{"compound": "α-alumina", "system": "Y_Al-Zr_Al pair, minimum-energy configuration at every charge state", "method": "HSE06 hybrid DFT", "remark": "not checked against measurements", "relaxation volume in charge state -1 with the Fermi level at the valence band maximum [Å^3]": 29.0, "relaxation volume (charge state -1, electron reservoir at the CBM) [Å^3]": 20.8}
{"compound": "4H-SiC", "space_group": "P63mc", "system": "Ti on Si's site next to interstitial N, in its lowest form at each charge", "method": "r2SCAN meta-GGA", "remark": "the spin is unsure; not checked against measurements", "relaxation volume in charge state +1 with the Fermi level at the valence band maximum [Å^3]": 14.0, "relaxation volume (charge state +1, electron reservoir at the CBM) [Å^3]": 14.4, "rate of change of the formation energy with equibiaxial tensile strain in (001), charge +1, Fermi level at the top of the valence band [meV/%]": -239, "strain derivative of the defect formation energy for uniaxial stress along [100] (tensile strain positive), charge state +1, EF at the VBM, minimum over defect orientations [meV/%]": -102, "formation energy change per unit tensile strain under [100] uniaxial stress, highest value over orientations, q = +1, EF at the valence band maximum [meV/%]": -83}
{"compound": "fluorite calcium fluoride", "system": "V_F-V_F pair, minimum-energy configuration at every charge state", "method": "DD-r2SCAN", "remark": "not checked against measurements", "relaxation volume in charge state +1 with the Fermi level at the valence band maximum [Å^3]": 2.1, "relaxation volume (charge state +1, electron reservoir at the CBM) [Å^3]": 13.4}
{"compound": "diamond cubic silicon", "space_group": "Fd3̄m", "system": "Bi_Si-Siᵢ pair, minimum-energy configuration at every charge state", "method": "r2SCAN meta-GGA", "relaxation volume in charge state +1 with the Fermi level at the valence band maximum [Å^3]": 25.8, "relaxation volume (charge state +1, electron reservoir at the CBM) [Å^3]": 23.0, "biaxial strain coefficient of the defect formation energy ((001) plane, tensile positive), lowest value over all orientations, charge state +1, Fermi energy at the valence-band edge [meV/%]": -199, "maximum dE_f/dε over defect orientations for biaxial tensile strain in the (001) plane, q = +1, EF at the VBM [meV/%]": -197, "strain derivative of the defect formation energy for uniaxial stress along [110] (tensile strain positive), charge state +1, EF at the VBM, minimum over defect orientations [meV/%]": -124, "formation energy change per unit tensile strain under [110] uniaxial stress, highest value over orientations, q = +1, EF at the valence band maximum [meV/%]": -62}